crystal, space group, system, theory, remark, result
sapphire (Al₂O₃), -, "substitutional Nb impurity at the Al site (NbAl), charge -1, spin 3/2, about C3 symmetry, nucleus: Al with 6 O at 1.79 to 2.01 Å, 3.24 Å from the atom with the most spin, mean of 3 alike", DD-PBE0 on HSE06 geometries, -, quadrupole coupling constant C_Q(²⁷Al) -5.38 MHz; net spin within the atom's Voronoi cell 0.006 electrons
wurtzite AlN, P63mc, "Mg on Al's site next to Y on Al's site, charge +1, spin 1, about C1 symmetry, nucleus: Al with 4 N at 1.85 to 1.91 Å, 1.91 Å from the atom with the most spin", r²SCAN on HSE06 geometries, -, quadrupole coupling constant C_Q(²⁷Al) 6.14 MHz; net spin within the atom's Voronoi cell -0.004 electrons
C, Fd-3m, "Al on C's site next to B on C's site, charge +1, spin 1/2, about Cs symmetry, nucleus: Al with 3 C at 1.80 to 1.84 Å and 1 B at 1.92 Å, part of the defect, 1.84 Å from the atom with the most spin", HSE06, "probably depends on the cell's size; the sign means little, as η is near 1", quadrupole coupling constant C_Q(²⁷Al) 24.2 MHz; η 0.96